Computed values

SrZnBiH (P3m1) by PET-OMat-S (machine-learned potential) (remark: without LO-TO splitting) => highest zone-center phonon 1205 cm⁻¹
Zr3Ta2C5 (C2/m) by DFT (PBEsol) (remark: without LO-TO splitting) => highest zone-center phonon 657 cm⁻¹
Nb₃Ti₃GeSi₂ (P-62m) by DFT (PBEsol) (remark: without LO-TO splitting) => highest zone-center phonon 420 cm⁻¹
OsCrKO₆ (P312) by MACE-MPA-0 (machine-learned potential) (remark: not the ground state; without LO-TO splitting) => highest zone-center phonon 765 cm⁻¹